Computed values

An O atom (bonded to 1 In and 3 Ga; 2.81 Å from the defect) at an O vacancy holding one H (charge +1; as H on metal; the missing O was bonded to 1 In, 1 Ga and 1 Zn; nearest metals Ga at 2.0 Å, In at 2.3 Å, Zn at 2.5 Å, Ga at 2.8 Å and Ga at 3.2 Å) in amorphous InGaZnO4 was studied in HSE06 on r2SCAN geometries (remark: such values missed their lab check; a learned potential made the glass), where its quadrupole coupling C_Q of ¹⁷O equals 3.00 MHz.